Compound & Theory & Remark & Reaction enthalpy at 298 K [eV] \\
\hline
the reaction MoOF4(g) + 2 Al(CH3)3(g) → Mo(s) + 2 Al(CH3)F2(g) + CO(g) + 3 CH4(g) & ωB97M(2) with measured sublimation enthalpies & the same calculation in ωB97M-V missed its lab check & -5.51 \\
Ru(PF3)5/HCOOH process for Ru, Ru(PF3)5(g) + 15 HCOOH(g) → Ru(s) + 15 CO2(g) + 5 PH3(g) + 15 HF(g) & ωB97M-V with measured sublimation enthalpies & this method missed its lab check & 8.45 \\